DFT results

bimolecular gas-phase addition step HI + VOCl3 → V(OH)Cl3I by PW6B95-D3(BJ)//ωB97X-D3(BJ) (remark: not checked against measurements) -> activation enthalpy ΔH‡ at 298 K for the singlet pathway from isolated reactants 90.5 kJ mol⁻¹
homogeneous gas-phase protolytic reaction between TaF3I2 and HI producing TaF2I3 and HF by ωB97M-V//ωB97X-D3(BJ) (remark: this method missed its lab check on activation energies; the saddle lies below the separated products) -> activation enthalpy ΔH‡ at 298 K for the singlet pathway from isolated reactants 43.4 kJ mol⁻¹